Ir(111), with a quarter layer of O in fcc hollows (2×2), Cl atom (bonded to Al) of intact adsorbed AlMeCl2, coverage 0.98 per nm²
functional: r2SCAN ΔSCF on r2SCAN+rVV10 geometries
remark: not checked against measurements; at best metastable, as a reacted form is lower
core-level Cl 2p3/2 binding-energy shift (relative to Cl bonded to Al in gaseous AlMeCl2, after adding the adsorbate-free surface's work function): -2.19 eV
initial-state part of the Cl 2p3/2 shift (relative to Cl bonded to Al in gaseous AlMeCl2, after adding the adsorbate-free surface's work function): -0.29 eV
final-state (screening) part of the Cl 2p3/2 shift (relative to Cl bonded to Al in gaseous AlMeCl2, after adding the adsorbate-free surface's work function): -1.90 eV

W(110), with half a layer of O in threefold hollows (2×1), Cl atom (bonded to 3 W of the surface) of the adsorbed product of the step TiCl4 → TiCl3* + Cl*, coverage 0.88 per nm²
functional: r2SCAN ΔSCF on r2SCAN+rVV10 geometries
remark: not checked against measurements; the product may have lower forms
core-level Cl 2p3/2 binding-energy shift (relative to Cl bonded to Ti in gaseous TiCl4, after adding the adsorbate-free surface's work function): -1.89 eV
initial-state part of the Cl 2p3/2 shift (relative to Cl bonded to Ti in gaseous TiCl4, after adding the adsorbate-free surface's work function): 0.74 eV
final-state (screening) part of the Cl 2p3/2 shift (relative to Cl bonded to Ti in gaseous TiCl4, after adding the adsorbate-free surface's work function): -2.63 eV

amorphous HfO2 with 6.7 F atoms/nm², Cl atom (bonded to Ti, and to Hf of the surface) of intact adsorbed TiCl4, coverage = 0.84/nm2
functional: r2SCAN ΔSCF on r2SCAN+rVV10 geometries
remark: not checked against measurements; one small patch, and a learned potential made the glass; the surface is metastable, as it has a lower form; a bond of the surface opens
core-level Cl 2p3/2 binding-energy shift (relative to Cl bonded to Ti in gaseous TiCl4): -1.72 eV
initial-state part of the Cl 2p3/2 shift (relative to Cl bonded to Ti in gaseous TiCl4): -0.46 eV
final-state (screening) part of the Cl 2p3/2 shift (relative to Cl bonded to Ti in gaseous TiCl4): -1.26 eV

hydroxylated monoclinic ZrO2(001), with 7.5 bridging OH per nm², Cl atom (in Cl2HHfO; bonded to Hf; accepting an H bond from O; one of 2 alike) of the adsorbed product of the step O-HfCl3* + H2O → O-HfCl2(OH)* + HCl (earlier: HfCl4 binds at O-H and loses Cl as HCl), coverage 0.93 per nm²
functional: PBEsol ΔSCF on r2SCAN+rVV10 geometries
remark: not checked against measurements; the product may have lower forms
core-level Cl 2p3/2 binding-energy shift (relative to Cl bonded to Hf in gaseous HfCl4): -2.87 eV

bare, unpassivated NiSi(010) (space group No. 62, Pnma setting, b shortest), Cl atom (bonded to W, and to Si of the surface; one of 2 alike) of intact adsorbed WCl5, coverage = 0.89/nm2
functional: PBEsol ΔSCF on r2SCAN+rVV10 geometries
remark: not checked against measurements; the thin slab distorts; the surface is metastable, as it has a lower form; at best metastable, as a reacted form is lower
core-level Cl 2p3/2 binding-energy shift (relative to Cl bonded to H in gaseous HCl, after adding the adsorbate-free surface's work function): -3.49 eV

bare TiN(100), Cl atom (bonded to Ti of the surface) of the adsorbed product of the step ZrCl4 → ZrCl3* + Cl*, coverage 0.86 per nm²
functional: r2SCAN ΔSCF on r2SCAN+rVV10 geometries
remark: not checked against measurements; the product may have lower forms
core-level Cl 2p3/2 binding-energy shift (relative to Cl bonded to Zr in gaseous ZrCl4, after adding the adsorbate-free surface's work function): -5.22 eV
initial-state part of the Cl 2p3/2 shift (relative to Cl bonded to Zr in gaseous ZrCl4, after adding the adsorbate-free surface's work function): -3.08 eV
final-state (screening) part of the Cl 2p3/2 shift (relative to Cl bonded to Zr in gaseous ZrCl4, after adding the adsorbate-free surface's work function): -2.14 eV

clean Pt(111) surface, Cl atom (bonded to 3 Pt of the surface) of the adsorbed product of the step MoOCl4 → MoOCl3* + Cl*, coverage = 0.94/nm2
functional: r2SCAN ΔSCF on r2SCAN+rVV10 geometries
remark: not checked against measurements; the program warned about the relaxation's electronic state; the product may have lower forms
core-level Cl 2p3/2 binding-energy shift (relative to Cl bonded to Mo in gaseous MoOCl4, after adding the adsorbate-free surface's work function): -1.52 eV
initial-state part of the Cl 2p3/2 shift (relative to Cl bonded to Mo in gaseous MoOCl4, after adding the adsorbate-free surface's work function): 1.28 eV
final-state (screening) part of the Cl 2p3/2 shift (relative to Cl bonded to Mo in gaseous MoOCl4, after adding the adsorbate-free surface's work function): -2.80 eV

bare amorphous Al2O3, Cl atom (bonded to Si, and to Al of the surface) of intact adsorbed SiMe3Cl, coverage 0.90 per nm²
functional: HSE06 ΔSCF on r2SCAN+rVV10 geometries
remark: not checked against measurements; one small patch, and a learned potential made the glass; at best metastable, as a reacted form is lower
core-level Cl 2p3/2 binding-energy shift (relative to Cl bonded to Si in gaseous SiMe3Cl): 1.06 eV

bare C54-TiSi2(001), Cl atom (bonded to Ti of the surface; one of 2 alike) of reacted SOCl2 (split into S (on Si and Ti), O (on Si and Ti) and 2 × Cl (on Ti)), coverage 0.64 per nm²
functional: RPBE ΔSCF on r2SCAN+rVV10 geometries
remark: not checked against measurements; the thin slab distorts; the surface is metastable, as it has a lower form; other products may be lower
core-level Cl 2p3/2 binding-energy shift (relative to Cl bonded to S in gaseous SOCl2, after adding the adsorbate-free surface's work function): -4.69 eV

amorphous SiO2 with 4.1 F atoms/nm², Cl atom (bonded to Al) of intact adsorbed AlMe2Cl, coverage = 0.69/nm2
functional: r2SCAN ΔSCF on r2SCAN+rVV10 geometries
remark: not checked against measurements; one small patch, and a learned potential made the glass; the surface is metastable, as it has a lower form; at best metastable, as a reacted form is lower
core-level Cl 2p3/2 binding-energy shift (relative to Cl bonded to Al in gaseous AlMe2Cl): -0.90 eV
initial-state part of the Cl 2p3/2 shift (relative to Cl bonded to Al in gaseous AlMe2Cl): -0.10 eV
final-state (screening) part of the Cl 2p3/2 shift (relative to Cl bonded to Al in gaseous AlMe2Cl): -0.80 eV

bare bixbyite In2O3(111), Cl atom (in ClF; bonded to F, and to O of the surface) of reacted ClF3 (split into ClF2 (on In and O) and F (on In)), coverage 0.56 per nm²
functional: HSE06 ΔSCF on r2SCAN+rVV10 geometries
remark: not checked against measurements; other products may be lower; less sure, as electrons probably drifted into a level that the hole pulls down
core-level Cl 2p3/2 binding-energy shift (relative to Cl bonded to 3 F in gaseous ClF3): -3.55 eV

clean GaAs(110), Cl atom (bonded to Ti, and to Ga of the surface; one of 2 alike) of intact adsorbed TiCl4, coverage = 0.74/nm2
functional: r2SCAN ΔSCF on r2SCAN+rVV10 geometries
remark: not checked against measurements
core-level Cl 2p3/2 binding-energy shift (relative to Cl bonded to Ti in gaseous TiCl4): -2.28 eV
initial-state part of the Cl 2p3/2 shift (relative to Cl bonded to Ti in gaseous TiCl4): -0.43 eV
final-state (screening) part of the Cl 2p3/2 shift (relative to Cl bonded to Ti in gaseous TiCl4): -1.85 eV